1. OH-terminated amorphous HfO2 (6.7 OH nm⁻²), C atom (bonded to 2 O and C, and to O of the surface) of intact adsorbed CF3COOH, coverage 0.84 per nm²: r2SCAN ΔSCF on r2SCAN+rVV10 geometries (remark: its lab check passed, but had no case like this; one small patch, and a learned potential made the glass; at best metastable, as a reacted form is lower; a bond of the surface opens) core-level C 1s binding energy (from the vacuum level of the adsorbate-free surface, calibrated to one measured line) 294.01 eV
2. P42/nmc-phase ZrO2 with 3.12% Al and 3.12% Ga cation substitution, compensated by vacancies on 1.56% of the O sites, stress-free, one quasi-random Zr30AlGaO63 cell: GGA-PBEsol (remark: not checked against measurements) mean optical permittivity 5.46
3. trigonal yttrium oxide fluoride, Ru at an interstitial site (Ru_{i}): DD-RSH-CAM (remark: a lower state may be missing; this method missed its lab check on levels) zero phonon line (hole capture at charge +1) 5.17 eV, relaxation energy (hole capture at charge +1) 1.67 eV, mean phonon energy (hole capture at charge +1) 56 meV, lower bound on the Huang Rhys factor (hole capture at charge +1) 29.6, classical barrier to nonradiative capture (hole capture at charge +1) 1.83 eV, emission peak if radiative (hole capture at charge +1) 3.50 eV
4. amorphous Al2O3 surface with an OH density of 7.2 nm⁻², reaction Mo(MeCp)(CO)2(NO) → Mo(MeCp)(CO)(NO)* + CO (Mo(MeCp)(CO)2(NO) = dicarbonyl(methylcyclopentadienyl)(nitrosyl)molybdenum) at a full inhibitor layer of bis(dimethylamino)dimethylsilane (bound by SiMe2(NMe2)2 + H* → SiC4H12N* + C2H7N; 1.8 per nm²), 1.11 nm² cell, gas at 10 Pa: transition-state theory on HSE06-D3(BJ)//r2SCAN+rVV10 (remark: not checked against measurements; an unconfirmed saddle; one patch of a glass that a learned potential made; the slab has a lower form; with estimated vibrations) log10 of the net rate per site in s⁻¹, ignoring competing reactions (150 °C) -20.4, log10 of the net rate per site in s⁻¹, ignoring competing reactions (250 °C) -17.0, log10 of the net rate per site in s⁻¹, ignoring competing reactions (350 °C) -14.7
5. amorphous In-Ga-Zn oxide (In:Ga:Zn = 2:1:2), O atom (bonded to 2 In, 1 Ga and 1 Zn at 1.90 to 2.37 Å), defect-free, quenched sample 4: LAK on r2SCAN geometries (remark: such values missed their lab check; a learned potential made the glass) quadrupole coupling C_Q of ¹⁷O -2.60 MHz
6. pristine Ir(111), N atom (bonded to 3 C, and to Ir of the surface) of intact adsorbed NMe3, coverage 0.98 per nm²: PBEsol ΔSCF on r2SCAN+rVV10 geometries (remark: its lab check passed, but had no case like this) core-level N 1s binding energy (from the Fermi level, calibrated to one measured line) 400.14 eV
7. CH3O on HfN(100) with mixed Hf/N termination, 1.03 nm² cell: optB88-vdW//rev-vdW-DF2 (remark: not checked against measurements; the surface itself rearranges; the program warned about an electronic state; may be far too high, as forms that rebuild the surface were set aside) mean formation energy per adsorbate (12.7 per nm², against CH4(g), H2O(g) and H2(g)) -0.06 eV
8. InGaZnO4 (amorphous), O atom (bonded to 1 In, 1 Ga and 1 Zn; 1.73 Å from the defect) at an O vacancy holding two H (charge +2; as one H on metal and a hydroxyl; the missing O was bonded to 2 In, 1 Ga and 1 Zn; nearest metals In at 2.0 Å, Zn at 2.1 Å, Ga at 2.3 Å, In at 2.8 Å and Zn at 3.2 Å): r²SCAN (remark: not checked against measurements; a learned potential made the glass; without the cell's charged background, about 0.2 eV higher per unit of positive charge; with the core hole its sign may differ) initial-state O 1s binding-energy shift (relative to its element's mean in the defect-free film) 0.16 eV, initial-state O 1s binding-energy shift (relative to the same atom without the defect) 0.43 eV
9. gas-phase DEA reaction ReO2H + e⁻ → Re(O)H⁻ + O: PBE0-D3(BJ)//ωB97X-D3(BJ) (remark: not checked against measurements; a ground state's spin is unsure) thermochemical threshold energy at 0 K 5.44 eV
10. gas-phase dissociation SiMe2(vinyl)⁻ → SiMe2⁻ + C2H3: ωB97M-V//ωB97X-D3(BJ) (remark: not checked against measurements) dissociation energy at 0 K 3.73 eV
11. amorphous In-Ga oxide (In:Ga = 1:1), Ga atom (neighbours O at 1.81, 1.85 and 1.91 Å; H at 1.60 Å; nearest metal Ga at 2.89 Å; 1.6 Å from the defect) at an O vacancy holding one H (charge +1; as H on metal; the missing O was bonded to 1 In and 2 Ga; nearest metals Ga at 1.8 Å, In at 2.0 Å, Ga at 2.7 Å, Ga at 3.0 Å and In at 3.2 Å): LAK ΔSCF on r2SCAN geometries (remark: not checked against measurements; a learned potential made the glass; without the cell's charged background, about 0.2 eV higher per unit of positive charge) core-level Ga 2p binding-energy shift (relative to its element's mean in the defect-free film) -0.26 eV
12. rutile titanium(IV) oxide (P4_2/mnm, no. 136), Al–vacancy complex (AlTi–VO), charge 0, spin 1/2, about C1 symmetry, nucleus: O with 1 Al at 1.76 Å and 2 Ti at 1.84 to 2.01 Å, 2.01 Å from the atom with the most spin: DD-PBE0 on HSE06 geometries isotropic ¹⁷O hyperfine coupling a 3.69 MHz, axial ¹⁷O hyperfine coupling b (A∥ = a + 2b) -1.12 MHz, quadrupole coupling eQVzz/h of ¹⁷O 1.35 MHz, net spin on the atom (in its Voronoi cell) 0.011 electrons
13. substitutional Si at a site 2.2 Å below the Nb(110) surface: RPBE on rescaled rev-vdW-DF2 geometries (remark: the same calculation in rev-vdW-DF2 missed its lab check on pure metals) substitution energy (Si taken from solid Si, Nb returned to solid Nb) -0.70 eV, segregation energy (from the like site 4.6 Å deep, negative if this site is favored) 0.33 eV
14. anatase TiO2 co-doped with 2 Sc and 2 Sb on Ti sites per 8 formula units, lowest arrangement found, stress-free, space group P2221: DD-PBE0 on r2SCAN+rVV10 geometries (remark: not checked against measurements) calculated band gap 5.1 eV
15. bilayer of GaSe-type In2SSe (Se-In-In-S from the bottom) on InSe midway between AbbA BaaB and AbbA CbbC stacking, sites lettered from the bottom, anions in capitals, strained to a common lattice: optB86b-vdW (remark: not checked against measurements) electrostatic potential step (vacuum above minus below) -231.8 mV
16. hydroxylated (101) face of α-cristobalite SiO2 with 4.9 OH nm⁻² present as single silanols, band of the antisymmetric Mo-Cl stretch of Cl bonded to Mo (one mode per cell) at the reacting site after the step O-MoCl4* + H2O + H2O → O-MoCl3(OH)* + HCl + H2O (earlier: MoCl5 binds at O-H and loses Cl as HCl), 1.6 nm² cell: r2SCAN+rVV10 (remark: not checked against measurements; the product may have lower forms; less sure, as it couples to atoms that were held) infrared intensity (per cell, field normal to the surface) 1.3 km/mol